Simulation summary

* KLiO [No. 194]: DFT-PBE magnetic moment 0.00 μ_B/atom
* Ag₇Sb [No. 187]: DFT-r2SCAN average volume per atom 18.3 Å^3/atom
* trigonal GST-225: r2SCAN+D4 theoretical Kane energy at the minimum direct band gap 6.59 eV, theoretical offset of the absorption edge above E_g 0.11 eV
* PbLa₂S₄ [No. 62]: r2SCAN+rVV10 (remark: without LO-TO splitting) highest Γ-point phonon frequency 313 1/cm
* Ca₂CeSi₅ [No. 38]: DFT-r2SCAN mass density 3.39 g/cc, energy above the lowest-energy combination of other phases 44 meV atom⁻¹, atomization energy per atom 4.46 eV/atom, N(E_F) 0.43 per eV per atom
* RhAuBi₄ [No. 123]: DFT-r2SCAN average volume per atom 26.8 Å^3/atom
* NaHg2AlBr6 [P1]: r2SCAN+rVV10 average volume per atom 31.5 Å^3/atom
* KInS2 [R-3m]: r2SCAN+rVV10 theoretical E_gap 2.54 eV
* AuVO₃ [No. 12]: r2SCAN+rVV10 lowest optical phonon frequency at Γ 53 1/cm, top of the phonon spectrum at Γ with the LO–TO correction applied 955 1/cm
* YTiO₂N [No. 194]: DFT-HSE06 theoretical E_gap 2.09 eV
* Pt₂Au₃Al₁₀ [No. 71]: DFT-r2SCAN intermediate principal plasma energy normalized to the largest 0.97
* NaBaP [P63/mmc]: r2SCAN+rVV10 lowest optical phonon frequency at Γ -31 1/cm, top of the phonon spectrum at Γ with the LO–TO correction applied 306 1/cm